Simulation summary

lithium aluminum disulfide (LiAlS2) (I-42d, no. 122) / PBE / V/N: 20.1 A^3/atom
ilmenite-type NiMnO3 / r2SCAN+U+rVV10 / V/N: 9.4 A^3/atom